{"compound": "diamond cubic silicon", "system": "C(Si)–Au(Si) center, charge 0, spin 1/2, about Cs symmetry, nucleus: Si with 4 Si at 2.35 to 2.38 Å, 5.86 Å from the atom with the most spin, mean of 2 alike", "method": "HSE", "remark": "the isotropic part lacks core polarization", "²⁹Si isotropic hyperfine coupling constant [MHz]": -19.9, "anisotropic ²⁹Si hyperfine constant b (A∥ = a + 2b) [MHz]": -4.08}